crystal  system  theory  remark  ¹¹⁵In Fermi contact hyperfine coupling [MHz]  principal hyperfine parameter A_ii of ¹¹⁵In (smallest in magnitude) [MHz]  principal ¹¹⁵In hyperfine coupling constant of intermediate magnitude [MHz]  principal hyperfine parameter A_ii of ¹¹⁵In (largest in magnitude) [MHz]
amorphous indium gallium zinc oxide with an atomic ratio of In:Ga:Zn = 2:1:1  In atom (neighbours O at 2.09, 2.12 and 2.17 Å; H at 1.91 Å; nearest metal Ga at 3.17 Å; 1.71 Å from the defect) with the most spin in its sphere at an O vacancy holding one H (charge 0; as H on metal; the missing O was bonded to 2 In and 1 Ga; nearest metals In at 1.7 Å, Ga at 2.0 Å, In at 2.2 Å, Zn at 3.8 Å and In at 3.9 Å)  HSE06 on r2SCAN geometries  not checked against measurements; a learned potential made the glass; it may ionize in a larger cell; this method's Ga and In couplings were 30 to 70% too small in two measured radicals; the isotropic part lacks core polarization; this form is never the stable one in HSE06  2404  2336  2342  2535
underdense amorphous InGaZnO4 of density 5.24 g/cm³  In atom (neighbours O at 2.07, 2.08, 2.14, 2.15 and 2.22 Å; nearest metal Zn at 2.98 Å; 6.47 Å from the defect) at an O vacancy holding one H (charge 0; as H on metal; the missing O was bonded to 2 Ga and 1 Zn; nearest metals Ga at 1.7 Å, Zn at 2.0 Å, Ga at 2.3 Å, Zn at 3.0 Å and Zn at 3.4 Å)  LAK on r2SCAN geometries  not checked against measurements; a learned potential made the glass; it may ionize in a larger cell; the isotropic part lacks core polarization; this form is never the stable one in HSE06  66.0  64.0  64.6  69.5
amorphous indium gallium zinc oxide with an atomic ratio of In:Ga:Zn = 4:1:1  In atom (neighbours O at 2.03, 2.09, 2.10, 2.17 and 2.22 Å; nearest metal In at 3.14 Å; 2.25 Å from the defect) at an O vacancy with one H 2.9 Å away (charge 0; as H on metal; the missing O was bonded to 3 In and 1 Zn; the metals nearest to the vacant site are In at 2.1 Å, In at 2.2 Å, Zn at 2.3 Å, In at 2.3 Å and In at 3.6 Å)  LAK on r2SCAN geometries  not checked against measurements; a learned potential made the glass; it may ionize in a larger cell; the isotropic part lacks core polarization; this form is never the stable one in HSE06  227  212  214  255
amorphous In-Ga-Zn oxide (In:Ga:Zn = 3:2:1)  In atom (neighbours O at 2.10, 2.12, 2.14, 2.15 and 2.18 Å; nearest metal Zn at 3.10 Å; 4.58 Å from the defect) at an O vacancy with one H 3.3 Å away (charge 0; as H on metal; the missing O was bonded to 1 Ga and 3 Zn; the metals nearest to the vacant site are Ga at 1.7 Å, In at 1.9 Å, Zn at 2.2 Å, Ga at 3.3 Å and In at 3.8 Å)  HSE06 on r2SCAN geometries  not checked against measurements; a learned potential made the glass; this method's Ga and In couplings were 30 to 70% too small in two measured radicals; the isotropic part lacks core polarization; this form is never the stable one in HSE06  76.1  73.3  73.5  81.6